Relaxed structures from a DFT study of the reaction Al(N(CH3)2)3* → Al(N(CH3)2)2* + N(CH3)2* on Al-terminated RuAl(100) precovered with 3.1 N(CH3)2 per nm²

They can include metastable forms and reference structures, such as a clean host or a free molecule. Learned potentials proposed many of the starting structures, and made any amorphous part.

A slab (Al72C10H30N5Ru54), relaxed in rev-vdW-DF2 with the first 72 atoms held:
171
Lattice="12.6974 0 0 0 12.6974 0 0 0 27.5" pbc="T T F"
Al 0 0 6
Al 4.233 0 6
Al 8.465 0 6
Al 2.116 2.116 6
Al 6.349 2.116 6
Al 10.581 2.116 6
Al 0 4.233 6
Al 4.233 4.233 6
Al 8.465 4.233 6
Al 2.116 6.349 6
Al 6.349 6.349 6
Al 10.581 6.349 6
Al 0 8.465 6
Al 4.233 8.465 6
Al 8.465 8.465 6
Al 2.116 10.581 6
Al 6.349 10.581 6
Al 10.581 10.581 6
Ru 2.116 0 7.496
Ru 6.349 0 7.496
Ru 10.581 0 7.496
Ru 0 2.116 7.496
Ru 4.233 2.116 7.496
Ru 8.465 2.116 7.496
Ru 2.116 4.233 7.496
Ru 6.349 4.233 7.496
Ru 10.581 4.233 7.496
Ru 0 6.349 7.496
Ru 4.233 6.349 7.496
Ru 8.465 6.349 7.496
Ru 2.116 8.465 7.496
Ru 6.349 8.465 7.496
Ru 10.581 8.465 7.496
Ru 0 10.581 7.496
Ru 4.233 10.581 7.496
Ru 8.465 10.581 7.496
Al 0 0 8.993
Al 4.233 0 8.993
Al 8.465 0 8.993
Al 2.116 2.116 8.993
Al 6.349 2.116 8.993
Al 10.581 2.116 8.993
Al 0 4.233 8.993
Al 4.233 4.233 8.993
Al 8.465 4.233 8.993
Al 2.116 6.349 8.993
Al 6.349 6.349 8.993
Al 10.581 6.349 8.993
Al 0 8.465 8.993
Al 4.233 8.465 8.993
Al 8.465 8.465 8.993
Al 2.116 10.581 8.993
Al 6.349 10.581 8.993
Al 10.581 10.581 8.993
Ru 2.116 0 10.489
Ru 6.349 0 10.489
Ru 10.581 0 10.489
Ru 0 2.116 10.489
Ru 4.233 2.116 10.489
Ru 8.465 2.116 10.489
Ru 2.116 4.233 10.489
Ru 6.349 4.233 10.489
Ru 10.581 4.233 10.489
Ru 0 6.349 10.489
Ru 4.233 6.349 10.489
Ru 8.465 6.349 10.489
Ru 2.116 8.465 10.489
Ru 6.349 8.465 10.489
Ru 10.581 8.465 10.489
Ru 0 10.581 10.489
Ru 4.233 10.581 10.489
Ru 8.465 10.581 10.489
Al 8.476 0.014 11.924
Al 6.353 2.143 11.947
Al 2.127 6.32 11.935
Al 4.278 8.46 11.947
Al 0.035 0.024 11.989
Al 4.184 0.008 11.983
Al 2.135 2.091 11.981
Al 10.586 2.079 11.955
Al 4.219 4.213 11.971
Al 0.009 4.263 11.962
Al 8.454 4.257 11.96
Al 10.567 6.326 11.974
Al 6.382 6.375 11.986
Al 8.477 8.445 11.994
Al 12.694 8.506 11.954
Al 10.558 10.532 11.966
Al 2.071 10.616 11.981
Al 6.31 10.558 11.96
Ru 6.338 0.008 13.408
Ru 2.125 8.467 13.416
Ru 0.004 2.166 13.476
Ru 6.354 4.246 13.525
Ru 10.585 4.172 13.463
Ru 4.254 6.345 13.509
Ru 0.005 6.407 13.478
Ru 10.646 8.403 13.533
Ru 4.17 10.588 13.482
Ru 8.405 10.579 13.459
Ru 12.62 10.635 13.532
Ru 10.586 12.627 13.468
Ru 4.235 2.077 13.579
Ru 8.519 2.126 13.555
Ru 2.076 4.222 13.578
Ru 8.529 6.392 13.645
Ru 6.398 8.524 13.641
Ru 2.094 12.638 13.716
Al 6.38 2.103 14.724
Al 2.116 6.376 14.703
Al 4.226 8.481 14.712
Al 8.455 12.675 14.671
Al 2.099 2.102 14.79
Al 4.223 4.221 14.769
Al 8.486 4.243 14.759
Al 6.37 6.371 14.795
Al 12.591 0.104 14.943
Al 10.689 1.996 14.905
Al 12.586 4.328 14.91
Al 10.698 6.229 14.935
Al 0.106 8.575 14.906
Al 2.007 10.459 14.942
Al 10.446 10.462 14.899
Al 6.23 10.721 14.914
Al 4.308 12.616 14.949
Al 8.568 8.559 14.961
N 11.639 1.046 16.574
N 11.596 5.247 16.568
N 1.141 9.506 16.588
N 9.401 9.454 16.591
N 5.295 11.777 16.56
H 6.753 0.608 16.843
H 3.917 10.217 16.84
H 10.042 12.379 16.848
H 0.497 2.466 16.903
H 10.025 3.835 16.866
H 0.505 6.578 16.863
H 2.579 7.968 16.925
H 10.939 8.04 16.894
H 7.948 10.962 16.859
H 12.359 10.991 16.858
C 6.033 0.01 17.428
C 10.63 4.558 17.44
C 4.479 10.941 17.445
C 10.71 0.317 17.45
C 12.587 1.736 17.465
C 12.522 5.956 17.46
C 10.146 8.544 17.467
C 1.943 8.668 17.494
C 8.487 10.209 17.454
C 0.396 10.43 17.454
H 5.345 0.71 17.941
H 0.579 1.016 17.946
H 9.938 5.28 17.915
H 9.488 7.765 17.905
H 7.736 9.55 17.935
H 1.073 11.156 17.948
H 10.082 1.016 18.036
H 3.753 11.544 18.028
H 0.437 5.246 18.05
H 2.598 9.277 18.14
H 11.992 6.61 18.178
H 1.296 8.079 18.168
H 5.105 10.377 18.163
H 6.6 12.168 18.21
H 11.24 12.364 18.172
H 12.066 2.279 18.273
H 11.136 4.008 18.252
H 10.617 9.087 18.307
H 12.55 9.89 18.251
H 9.033 10.735 18.26
